vdW-DF2 predicts that HfCo4Ge6 [I-42m] (-0.5% uniaxial strain along [110]) has a density of states within about 0.4 eV of the Fermi level of 0.524 states/eV per atom.